Computed values

r2SCAN+rVV10 predicts that BaF7VZn (No. 14) has an energy of formation of -3.4 eV per atom.

r²SCAN predicts that LiSc2Te3 (Immm) has a bulk modulus of 49 GPa.